* rhombohedral aluminum carbide (R-3m), +2.25% uniaxial deformation along [0001]: DFT (PBEsol) E_strain 6.158 meV/atom, longitudinal stress in uniaxial tension (+) or compression (−) 7.607 GPa
* rocksalt barium sulfide, -2.4% (110) biaxial strain, out-of-plane dimension fixed: vdW-DF-cx E_strain 13.62 meV/atom, average in-plane stress (tensile positive) -2.975 GPa
* GaAlP2 (P3m1), +2% biaxial strain in the (0001) plane, other dimensions held: PBEsol+D3 E_strain 10.45 meV/atom, average in-plane stress (tensile positive) 3.901 GPa
* cubic rhenium trioxide, under biaxial strain of +2.4% in the (001) plane: PET-OMat-S (machine-learned potential) E_strain 28.43 meV/atom, average in-plane stress (tensile positive) 13.16 GPa